Calculated properties

* gallium nitride (space group P6$_3$mc), periodically ordered alloy containing 1 Cd_Ga per 8 Ga lattice sites, WZ structure, P3m1 Ga$_7$CdN$_8$ cell, charge state q = 0, (10$\bar{1}$0)[$\bar{1}$2$\bar{1}$0] shear loading, other σ$_{ij}$ = 0: DFT (r2SCAN) (remark: run without spin, though a magnetic state lies lower at the highest stress) Ga-N bond length (most elongated bond of this type) under a shear strain of 0% 1.969 angstrom, Ga-N bond length (most elongated bond of this type) under a shear strain of 1.4% 1.973 angstrom, Ga-N bond length (most elongated bond of this type) under a shear strain of 3.5% 1.980 angstrom, Ga-N bond length (most elongated bond of this type) under a shear strain of 7% 1.991 angstrom, Ga-N bond length (most elongated bond of this type) under a shear strain of 10.5% 2.002 angstrom, Ga-N bond length (most elongated bond of this type) under a shear strain of 14% 2.015 angstrom